Task: estimate the PBEsol result for ordered Sn2.25Si0.75O4 (C222, no. 21) ((001) plane strained biaxially by -3%).
Answer: calculated band gap 0.55 eV

Q: What does HSE06 give for rhombohedral BiFeO3 (R3c) (at 1.5 GPa)?
A: The calculated band gap is 3.25 eV.

Q: What does PBE give for CaZrO3 (I4/mcm)?
A: The calculated band gap is 3.74 eV.

Q: What does GLLB-SC give for HfSnO4 (R-3m, no. 166)?
A: The calculated band gap is 4.26 eV.

Q: What does GW (G0W0@PBEsol) give for ordered Sc0.5In0.25Al0.25N (P4/mmm, no. 123)?
A: The calculated band gap is 1.92 eV.

Q: What does LDA give for titanium(IV) sulfide (P63/mmc, no. 194) (at p = 4 GPa)?
A: The calculated band gap is 0.00 eV.
When TiS2 (C6 (CdI2 type), P-3m1) at ambient pressure is measured, the optical gap is 0.7 eV (298 K, near-stoichiometric, slightly Ti-rich).

Task: estimate the r²SCAN result for ordered K0.5Na0.5H (P4/mmm, no. 123) (+4.5% shear deformation between [110] and [001]).
Answer: calculated band gap 3.01 eV

Q: What does PBEsol give for perovskite potassium trifluoronickelate (remark: not the ground state)?
A: The calculated band gap is 0.39 eV.
When KNiF3 (Pm-3m) is measured, the band gap is 6.2 eV (cubic perovskite, approximate value).